- tetragonal Pb4MgS3Se2 in I4mm: HSE06 hybrid DFT cell length a 4.207 Å, c 29.71 Å, volumetric mass density 6.994 g/cc, minimum distance from Pb to its nearest neighbors 2.802 Å, maximum first-shell Pb–neighbour separation r_max 3.392 Å
- cubic RhBiSe in P213, P = 1.5 GPa: revTPSS mean atomic volume 20.5 A^3/atom
- orthorhombic NbCoNiCu in Pmmm: DFT (PBEsol) K0 219 GPa
- tetragonal PtPdFe3 in I4mm: DFT (PBEsol) total magnetic moment per atom 1.72 μ_B/atom
- ScHSSe in Cmc21: r2SCAN+rVV10 effective mass of electrons 1.03 m_e
- tetragonal carbon disulfide in P42/mnm, P = 2 GPa: TASK effective mass of electrons 1.21 m_e
- orthorhombic CoIn2 in Fddd, uniaxial [001] strain of +1.5%: AM05 density of states within about 0.4 eV of the Fermi energy 0.959 states/eV per atom
- rhombohedral Ca2CuRh3 in R-3m: OFR2 calculated energy gap 0.00 eV
- orthorhombic Nb3CAs in Cmcm: DFT (PBEsol) (remark: without LO-TO splitting) highest Γ-point phonon frequency 708 cm-1
- rhombohedral CsCdAs3O6 in R3: DFT-LDA effective mass of electrons 0.95 m_e
- CaPdSn6 in P4/mmm: HSE12s density of states within about 0.2 eV of the Fermi energy 0.454 states/eV per atom
- monoclinic Mg8TiSi3Se16 in Pm: DFT (PBEsol) mean atomic volume 23.2 A^3/atom